Calculated properties

Ag₂PbMnF₈ (space group P2/m) by r2SCAN+U -> calculated least direct gap 1.08 eV, calculated band gap with spin-orbit coupling 0.95 eV
C₇H₁₁N₃O₂S (space group P1̄) by hybrid DFT (HSE06) -> calculated least direct gap 4.33 eV, calculated band gap with spin-orbit coupling 4.31 eV
Rb₂TiF₆ (space group P6₃mc) by DFT (r2SCAN) -> calculated least direct gap 5.59 eV
Mg2TiO2(BO3) (space group Pbam) by hybrid DFT (HSE06) -> calculated least direct gap 2.83 eV
X1-La₂SiO₅ by hybrid DFT (HSE06) -> calculated least direct gap 6.16 eV, calculated band gap with spin-orbit coupling 6.08 eV [observed: optical gap = 4.94 eV (undoped, indirect-allowed Tauc plot, diffuse reflectance)]
MnIn₃Cl₅ (space group I4/mcm) by hybrid DFT (HSE06) -> calculated least direct gap 2.51 eV
C₈H₈Cl₃N₃O₄S₂ (space group P1̄) by r2SCAN+rVV10 -> calculated least direct gap 3.55 eV
C13H18N2O5 (space group P21) by hybrid DFT (HSE06) -> calculated least direct gap 4.71 eV, calculated band gap with spin-orbit coupling 4.69 eV
Ca₂NpS₄ (space group Pbam) by hybrid DFT (HSE06) -> calculated least direct gap 2.46 eV
CdInAlCl₆ (space group P312) by r2SCAN+rVV10 -> calculated least direct gap 3.69 eV
Rb₂CeAc₂O₆ (space group C2/m) by hybrid DFT (HSE06) -> calculated least direct gap 4.19 eV, calculated band gap with spin-orbit coupling 3.90 eV, calculated least direct gap with spin-orbit coupling 3.90 eV
CaCr(CO3)2 (space group P-1) by hybrid DFT (HSE06) -> calculated least direct gap 3.77 eV